Calculated properties

r2SCAN predicts that the Vac_Ti[0] defect (site 3 of 3) in Ti3NbO8 (Pmm2) (24-atom cell, from the pure elements) has a ΔEf of 10.88 eV.
LDA predicts that Al5Ni2Ti (P2/m) has a density of states N(E) averaged over approximately EF ± 0.4 eV of 0.614 states/eV per atom.
r2SCAN+D3(BJ)-ATM gives In3Au4Sb (Pmm2) a density of states N(E) averaged over approximately EF ± 0.4 eV of 0.327 states/eV per atom.
vdW-DF-cx gives a (11-20) slab of Sn4MgTe5 (R-3m) (4.4 Å film) an ionization energy of 4.98 eV.
PET-MAD-S 1.6 (machine-learned potential) predicts that Ta2TiGe2 (P4/mbm) has a volume of 16.2 A^3/atom.
MS2 gives a (10-10) slab of Cd2MgSe3 (P-3m1) (10.3 Å film) a calculated direct gap Eg,dir of 0.761 eV.
r2SCAN gives the Cd_Al defect in Al2Zn3Ag2 (C2/m) (1 in 8) a ΔE_sub of 0.11 eV.
HSE06 predicts that a (010) slab of TbH2O2Cl (P21/m) (3.6 Å film) (remark: not the ground state) has a maximum local spin moment of 5.885 μ_B.